Calculated properties

magnesium cadmium sulfide Mg4CdS5 (R3m), at the lattice parameters of Mg4CdSe5 | DFT (PBE) | m_e*: 0.23 m_0
potassium thallium chloride KTlCl2 (P-3m1) | DFT (PBEsol) | m_e*: 0.44 m_0
SnSi3Ge4 (Pm) | PET-MAD-S 1.6 (machine-learned potential) | formation energy per atom: 0.07 eV/atom
Si6Ge5Sn (P3m1), -2% uniaxial strain along [0001] | PET-OMat-S (machine-learned potential) | atomic volume: 22.6 A^3/atom
niobium tungsten sulfide NbWS4 (P-6m2) | rev-vdW-DF2 | ρ_calc: 6.036 g/cm³ | mean nearest-neighbour (NN) spacing: 2.444 Å | lattice parameter a: 3.244 Å | length of lattice vector c: 12.23 Å | ⟨d_NN⟩ (W site, 6-fold coordination): 2.430 Å
In2TeSe, sheet, -3% biaxial strain in its plane | DFT (PBEsol) | mean nearest-neighbour (NN) spacing: 2.710 Å | thickness between the outermost atoms: 5.573 Å | min. Te–1NN distance: 2.783 Å | longest Te–neighbour distance in the first coordination sphere: 2.783 Å
rutile HfO2 (P42/mnm) | SevenNet-0+D3(BJ) (machine-learned potential) | total energy with respect to the anatase phase: -6.03 meV/atom
InS (C2/m) | r²SCAN+rVV10 (remark: doubtful: it includes the strain energy of another functional's geometry) | relative energy E_rel (reference: P63/mmc structure): 0.74 meV/atom
Ag-Cu-In compound AgCu6In5 (P3m1), at 4 GPa | r2SCAN meta-GGA | lattice parameter a: 3.018 Å | length of lattice vector c: 25.66 Å | ρ_calc: 8.723 g/cm³ | mean nearest-neighbour (NN) spacing: 2.597 Å | min. Ag–1NN distance: 2.647 Å | longest Ag–neighbour distance in the first coordination sphere: 3.018 Å
Li-Rh-In compound LiRhIn2 (Fm-3m) | PET-OMat-S (machine-learned potential) | Voigt–Reuss–Hill shear modulus: 31.15 GPa | E_Hill: 83.38 GPa | C11: 101.5 GPa | C12: 78.08 GPa | C44: 58.50 GPa | Poisson's ratio (Hill): 0.338
titanium vanadium nitride TiVN2 (Pmm2) | WC | DOS near E_F (about ±0.2 eV): 0.790 states/eV per atom | ⟨v_F⟩: 2.136 10⁵ m/s
Cd4S3Se (Pm) | r2SCAN meta-GGA | m_e*: 0.14 m_0